According to EAM (force field), a (311) slab of gamma′-Co3Ta (film 5.4 angstroms in thickness) has a γ_surf of 2.4 J m⁻².
At the vdW-DF2 level, a (001) slab of V2Nb2C3 (#12) (film 14.9 angstroms in thickness) (remark: doubtful: it includes the strain energy of another functional's geometry) shows a γ_surf of 1.9 J m⁻².
At the DFT-PBEsol level, the (11-20) surface of Au2AgZn (R-3m) (8.6 Å film) shows a γ_surf of 1.1 J m⁻².
At the rigid-ion Morse (force field) level, a (010) slab of ZrCaO3 (#63) (film 5.2 angstroms in thickness) shows a γ_surf of 1.9 J m⁻².
At the DFT-PBEsol level, a (10-10) slab of GaY2Te (#166) (film 9.3 angstroms in thickness) shows a γ_surf of 1.1 J m⁻².
According to DFT-PBEsol, a (110) slab of CrTmO4 (#141) (film 5.0 angstroms in thickness) has a γ_surf of 0.6 J m⁻².
According to optPBE-vdW, a (010) slab of Mo3Ti4 (#8) (film 4.7 angstroms in thickness) (remark: doubtful: it includes the strain energy of another functional's geometry) has a γ_surf of 2.4 J m⁻².
At the HISS level, a (11-20) slab of Ga2Pt4HfY (#187) (film 4.3 angstroms in thickness) (remark: doubtful: it includes the strain energy of another functional's geometry) shows a γ_surf of 1.7 J m⁻².
At the DFT-r2SCAN level, a (010) slab of NiCa2C2 (#164) (film 6.6 angstroms in thickness) shows a γ_surf of 0.7 J m⁻².
According to HISS, a (100) slab of AlGa2Mn3 (#65) (film 3.8 angstroms in thickness) (remark: doubtful: it includes the strain energy of another functional's geometry) has a γ_surf of 0.8 J m⁻².
According to mBEEF, the (11-20) surface of 6R-CaSi2 (R-3m) (3.9 Å film) (remark: doubtful: it includes the strain energy of another functional's geometry) has a γ_surf of 0.9 J m⁻².
At the r2SCAN+SOC level, a (010) slab of Zr3ScY2N6 (#12) (film 14.7 angstroms in thickness) (remark: doubtful: it includes the strain energy of another functional's geometry) shows a γ_surf of 2.5 J m⁻².